Computed values

| compound | symmetry | system | method | remark | result |
|---|---|---|---|---|---|
| NbWV2O8 | P2/m, #10 | uniaxially strained by +2% along [100] | PET-OMat-S (machine-learned potential) | doubtful: it relaxed to a cell whose proportions differ from the given one's by over 8% | energy relative to the unstrained cell 1.844 meV/atom; uniaxial stress, positive in tension 2.615 GPa |
| PbSbAsO6 | P312, #149 | under biaxial strain of +1.2% in the (0001) plane | DFT-LDA | - | energy relative to the unstrained cell 3.578 meV/atom; mean in-plane stress, positive in tension 3.662 GPa |
| MgZnO2 | R-3m | +0.75% biaxial strain in the (0001) plane | DFT (PBE) | - | energy relative to the unstrained cell 0.919 meV/atom; mean in-plane stress, positive in tension 2.461 GPa |
| SnSiC2 | P-4m2, #115 | under biaxial strain of +0.8% in the (001) plane | MACE-MPA-0 (machine-learned potential) | - | energy relative to the unstrained cell 1.162 meV/atom; mean in-plane stress, positive in tension 1.721 GPa |
| GeSi5N8 | Pm | +1% biaxial strain in the (001) plane | MACE-MPA-0+D3(BJ) (machine-learned potential) | - | energy relative to the unstrained cell 2.898 meV/atom; mean in-plane stress, positive in tension 4.270 GPa |
| Hf2Zr3TiN6 | Cm, #8 | under biaxial strain of +1% in the (001) plane | PET-MAD-S 1.6 (machine-learned potential) | - | energy relative to the unstrained cell 3.128 meV/atom; mean in-plane stress, positive in tension 4.280 GPa |
| Ga3Sc2AlPN5 | P3, #143 | under biaxial strain of +4.5% in the (11-20) plane | MACE-MPA-0+D3(BJ) (machine-learned potential) | - | energy relative to the unstrained cell 30.68 meV/atom; mean in-plane stress, positive in tension 8.130 GPa |
| Sc3Co2Ge3 | Cmcm, #63 | +2% biaxial strain parallel to (001), zero out-of-plane strain | MACE-MPA-0 (machine-learned potential) | - | energy relative to the unstrained cell 9.743 meV/atom; mean in-plane stress, positive in tension 4.506 GPa |